| Crystal | Space group | Method | Remark | Highest zone-center phonon [cm-1] |
|---|---|---|---|---|
| Ge1 S2 Se2 Sn1 | Pm, No. 6 | PET-OMat-S+D3(BJ) (machine-learned potential) | without LO-TO splitting | 325 |
| CdHgCl4 | C2/m | PET-OMat-S+D3(BJ) (machine-learned potential) | without LO-TO splitting | 220 |